DFT-HSE06 gives Ir on Ge's site in diamond-cubic Ge [Fd-3m] (charge -1) (remark: rough, as its electronic state depends on the k-points; rough, as an atom is too loosely held to be harmonic; the force constants are rough) an on-site force constant of Ir along the softest direction of 16.4 eV/Å², an on-site force constant of Ir along the intermediate principal axis of 16.4 eV/Å² and an on-site force constant of Ir along the stiffest direction of 21.2 eV/Å².